Computed values

## H$_{2}$ZnSO$_{5}$ (C2/c), point defect Zn$_{S}^{0}$, 36-atom cell
optB88-vdW results
M$_{tot}$ per cell: 4 Bohr magnetons
maximum site-projected spin moment: 0.891 Bohr magnetons

## ilmenite cadmium metastannate (R$\bar{3}$), point defect Nb$_{Sn}$, 1 in 8
r2SCAN results
lattice parameter a: 5.489 Å
cell parameter along the c axis: 15.06 Å
mean dopant–neighbour distance over the 6 closest atoms: 2.017 Å
ΔV/V (per-atom volumes): 0.774 %

## Ti$_{5}$TaN$_{6}$ (C2/m)
vdW-DF-cx results
remark: doubtful: it includes the strain energy of another functional's geometry
heat of formation: -2.09 eV atom⁻¹

## HfNiGe (F-43m), (110) surface, 12.3 Å film
r2SCAN results
ionization potential (IP): 4.16 eV

## NaSO$_{2}$ (P2/c)
r²SCAN-L results
remark: doubtful: it includes the strain energy of another functional's geometry
heat of formation: -1.51 eV atom⁻¹
measured: formation enthalpy = -294.5 kcal/mol for Na2S2O4 (298 K)

## Ti$_{2}$Pd$_{2}$Sn (0001) surface (R$\bar{3}$m), 14.2 Å film
r²SCAN+D3(BJ)-ATM results
magnetic moment: 0.26 Bohr magnetons per atom

## hexagonal LaScCu4 (#191), (10-10)-oriented surface, 11.0 Å film
PBEsol results
specific surface energy: 1.55 J m⁻²

## YScCu$_{2}$Ga$_{2}$ (11$\bar{2}$0) surface (P$\bar{3}$m1), 6.4 Å film
r2SCAN results
specific surface energy: 1.71 J m⁻²